First-principles data

* Ti3Nb2Ge3 (titanium niobium germanide) (space group No. 193), He_i: DFT-LDA He binding energy (one added atom) -1.46 eV, relaxation volume of one He interstitial 2.8 Å³, change in the cell's net magnetic moment due to a single helium interstitial 0.00 μB
* Ra2ZnBi2 (space group Ibam): r²SCAN+rVV10 volume 39.8 Å3/atom
* KVTeO5 (space group P-1): r²SCAN net spin moment 0.00 Bohr magnetons per atom
* In2O3: In2O3 with 2 Ga, 1 O and 1 Si added, and 3 In removed, in charge state −1, structure 9814b6: r²SCAN E − E_start -0.60 eV
* elpasolite Cs2NaTbCl6: r²SCAN+rVV10 volume 30.3 Å3/atom
* potassium lutetium sulfide (KLuS2) (space group No. 166): the study of doping limits (r²SCAN+rVV10, against HSE06's band edges) VBM-referenced Fermi energy at the hole-doping limit -0.15 eV, EC − EF at the n-type doping limit -0.87 eV
* silver-doped SnSe with a dopant concentration of 10^20.15 cm⁻³, grown at 490 °C and anion share 1: VASP (PBEsol with hybrid band edges) log10 hole carrier concentration (cm-3) 19.89, log₁₀(compensating charge density/cm⁻³) 18.72, log10 of the solid solubility limit in atoms/cm³ 19.15, dopant supersaturation 0.228 eV
* GaAs with 5% AlAs, doped with 10^16.8 cm⁻³ Mg, grown at 550 °C with anion share 0.65 and 10^−0.5 bar of hydrogen, annealed at 550 °C: VASP (PBEsol with hybrid band edges) (remark: in holes, at the solubility limit) log10 doping limit (cm⁻³) 17.65
* AlB2-type yttrium diboride (space group No. 191): GGA-PBE formation energy -0.58 eV atom⁻¹
* sample of MoS2 with 10^19.3 P and 10^16.6 O dopant atoms per cubic centimeter that was grown at 1100 °C (anion share 0.55, hydrogen pressure 10^−4 bar) before annealing at 600 °C: our DFT code (r²SCAN) (remark: hydrogen from H2 or its compound with the anion, whichever gives it the lower chemical potential; in holes, at the solubility limit) log10 doping limit (cm⁻³) 18.80
* LaIrInSnGe (space group No. 129), (001) facet: RPBE adsorption energy of CH3 calculated with the RPBE functional 0.87 eV
* praseodymium aluminate (PrAlO3) (space group No. 167): r²SCAN formation energy -3.58 eV atom⁻¹